DFT results

At the TASK level, an O vacancy with added N near the interface of amorphous ZrO2 on amorphous SiO2 (0.3 Å into the amorphous ZrO2 from interface 1) (remark: one site in one model; shallow levels aren't counted; the passivant doesn't stay bonded at the defect; the defect moves or rebonds away from this site; includes a wider rearrangement of the stack; a more oxidized form may be more stable; a charge that is stable in HSE06 wasn't tried in r2SCAN) shows an energetically favored charge state with the Fermi level at the top of the valence band of amorphous ZrO2 of 5 e and a most stable charge state when E_F lies at the CBM of a-ZrO2 of -1 e. At the HISS level, oxygen interstitial near the heterointerface of an amorphous ZrO2 film on amorphous Al2O3 (5.5 Å from interface 1 in a-Al2O3, coordinated by 2 Al and 1 O in the 0 charge state and by 4 Al in the -2 charge state) (remark: one site in one model; shallow levels aren't counted; includes a wider rearrangement of the stack) shows an energetically favored charge state with the Fermi level at the top of the valence band of amorphous ZrO2 of 0.00 e and a most stable charge state when E_F lies at the CBM of a-ZrO2 of -2 e.